DFT results

Compound & System & Functional & Remark & pre-reaction co-adsorption energy of both molecules, negative for binding [eV] & Energy change on going from the separated reactants to the separated products [eV] & Energy change from the separated reactants to the separated products, at the energetically preferred site found [eV] & E(adsorbed products) − E(separated reactants), before desorption [eV] & Combined desorption energy of both gas-phase products [eV] \\
\hline
α-cristobalite SiO$_{2}$(101) with 4.9 single Si-OH groups per nm² & reaction O-H* + SiMe3(NMe2) + NH3 → O-SiMe3* + HNMe2 + NH3 (first ligand exchange), 1.63 nm² slab cell & ωB97M-V//r²SCAN+rVV10 & not checked against measurements & -1.54 & -0.92 & -1.03 & -2.11 & 1.19 \\